First-principles data

| Compound | Symmetry | Case | Theory | Result |
|---|---|---|---|---|
| Ti6O | P-31m | - | r2SCAN+rVV10 | N(E) within ~0.2 eV of EF 0.682 states/eV per atom |
| Na2 O4 U1 | No. 55 | shear strain of +3% between the [010] and [100] directions | DD-r2SCANH+SOC | theoretical smallest valence-to-conduction band gap at the same k-point 4.863 eV |
| S3 Se5 V1 W3 | No. 156 | - | rev-vdW-DF2 | volume per atom 19 Å³/atom |
| S3 Se5 W4 | No. 6 | +1.6% biaxial strain parallel to (001) | MS2 | hole effective mass mh* harmonically averaged over directions 0.720 m_0 |
| Fe3 Ir2 Ni6 Pd1 | No. 25 | - | GAM | N(E) within ~0.4 eV of EF 0.831 states/eV per atom; spin polarisation in the vicinity of the Fermi level -37.35 %; maximum local spin moment 3.117 μB |
| Al1 Mg6 Sn1 | No. 123 | - | SevenNet-l3i5 (machine-learned potential) | lowest optical phonon frequency at Γ (imaginary shown as negative) 58.88 1/cm |
| Br1 F2 Na1 | No. 166 | -2.4% biaxial strain parallel to (0001) | PBEsol | strong optical absorption onset E_onset at 10 μm⁻¹ 4.968 eV; reflectance R at λ = 589 nm 7.560 %; refractive index n (λ = 589 nm) 1.758; absorption index k at 589 nm 0.002; refractive index n (λ = 193 nm) 1.037; absorption index k at 193 nm 2.246 |
| At2 Cl1 La1 | No. 160 | - | r2SCAN+rVV10 | volume per atom 39 Å³/atom |